Within PBE0-D3(BJ)/SMD//B3LYP-D4, the aqueous cleavage of the Hf-O bond of HfF3-OSi(OH)3 (a cluster model of a silicate of Hf) by OH⁻ (3 further explicit waters, etchant at 1 mol/L, hydrolysis) (remark: this method missed its lab check; includes the metal's uptake of water; the metal may hold too few waters; forms with a further bridge, which can be much lower, were left out) is found to have a reactant-complex free energy at 25 °C, referenced to the free reactants of -125.1 kJ mol⁻¹ and a product-complex free energy at 25 °C, referenced to the free reactants of -108.8 kJ mol⁻¹. Within LC-ωPBE-D3(BJ)/SMD//B3LYP-D4, H3PO4-assisted hydrolysis of the Si–N bond in the silicon nitride cluster model SiF3-N(SiH3)2 in aqueous solution (microsolvated by 3 extra waters, 1 mol/L etchant, associative route) (remark: this method missed its lab check) is found to have a reactant-complex free energy at 25 °C, referenced to the free reactants of 22.4 kJ mol⁻¹, a Gibbs free energy of the first transition state (Si-O bond formation) relative to the separated reactants at 25 °C of 37.8 kJ mol⁻¹, a free-energy difference at 25 °C (first intermediate, an adduct, minus separated reactants) of 13.9 kJ mol⁻¹, a Gibbs energy ΔG of the 2nd intermediate (addition complex) relative to the infinitely separated reactants at 25 °C of 28.7 kJ mol⁻¹, a free energy of the third activated complex (H transfer) relative to the sum of the individual reactant free energies at 25 °C of 34.3 kJ mol⁻¹ and a Gibbs free energy of the third intermediate (adduct) relative to the separated reactants at 25 °C of 4.3 kJ mol⁻¹. the aqueous cleavage of the Si-H bond of Si(OH)3-H by HF2⁻ (3 further explicit waters, etchant at 1 mol/L, associative path) was studied in ωB97M-V/C-PCM//B3LYP-D4 (remark: this method missed its lab check), where its reactant-complex free energy at 25 °C, referenced to the free reactants equals 3.7 kJ mol⁻¹, its Gibbs energy of activation for TS1 measured from the separated reactants (Si-F formation and H transfer, 25 °C) equals 45.3 kJ mol⁻¹, its Gibbs energy of the addition intermediate at 25 °C measured from the isolated reactants equals 18.4 kJ mol⁻¹, its Gibbs free energy ΔG at 25 °C of the second transition state, in which the Si–H bond breaks and hydrogen is transferred, referenced to infinitely separated reactants equals 57.6 kJ mol⁻¹ and its product-complex free energy at 25 °C, referenced to the free reactants equals -92.7 kJ mol⁻¹. the aqueous cleavage of the In-O bond of In(OH)2(H2O)-OSn(OH)3 (a cluster model of an oxide of In, Ga, Zn or Sn, such as IGZO or ITO) by HF (3 further explicit waters, etchant at 1 mol/L, a path on which the metal first binds the new group) was studied in ωB97M-V/C-PCM//B3LYP-D4 (remark: this method missed its lab check; includes the metal's uptake of water; the metal may hold too few waters; forms with a further bridge, which can be much lower, were left out), where its reactant-complex free energy at 25 °C, referenced to the free reactants equals -90.8 kJ mol⁻¹, its Gibbs free energy of the first transition state (In-F bond formation) relative to the separated reactants at 25 °C equals -68.1 kJ mol⁻¹, its Gibbs free energy change from the separated reactants to the bond-intact intermediate bearing a new non-water ligand on the metal center at 25 °C equals -130.1 kJ mol⁻¹, its Gibbs energy of the In–O cleavage transition state (TS2) at 25 °C measured from the reactants at infinite separation equals -71.3 kJ mol⁻¹ and its product-complex free energy at 25 °C, referenced to the free reactants equals -77.6 kJ mol⁻¹.